Calculated properties

Compound	Space group	Method	Bulk elastic modulus [GPa]
SrLaPd4Ge4	P4/mmm	r²SCAN	98
orthorhombic Cu₂Zn intermetallic	Cmcm, #63	r²SCAN	144
tetragonal Sr₃YSn₁₂ intermetallic	P4/mmm, #123	r²SCAN	49
tetragonal Zr₂CuBi₃ intermetallic	P4̄m2, #115	r²SCAN	85